First-principles data

Formula & Space group & Case & Functional & Calculated minimum vertical band gap [eV] \\
\hline
C2H6Zn & P21/c & at 4 GPa & HSE12 & 6.009 \\
trigonal F$_{6}$NiTl$_{2}$ & P$\bar{3}$m1 & on the lattice of PdTl2F6 & HSE06 & 2.461 \\